Simulation summary

monoclinic magnesium tungsten oxide (+3.38% shear strain between [100] and [010]) was studied in DFT-r2SCAN, where its calculated lowest direct bandgap equals 3.918 eV. Measurements on unstrained MgWO4 (wolframite, P2/c) find a band gap of 4.06 eV (direct, optical absorption).

CdMg2S2Se4Zn3 (P1, No. 1) (-4.5% biaxial strain in the (100) plane, other dimensions held) was studied in WC, where its calculated lowest direct bandgap equals 1.998 eV.